DFT-PBEsol gives the densely packed step exposing a triangular microfacet (step B) on the (111) facet of cobalt [Fm-3m] (unreconstructed, one layer high, from the vicinal (221) surface with terraces 7.1 Å wide, mean over the Co atoms with 9 neighbours within 2.94 Å) an outward relaxation perpendicular to the vicinal surface relative to the bulk-terminated position of -0.04 Å, a mean bond strain with respect to the bulk crystal of -1.0 %, a centroid of the occupied d-projected DOS with respect to E<sub>F</sub> of -2.09 eV and an on-site magnetic moment m of 1.71 μ_B.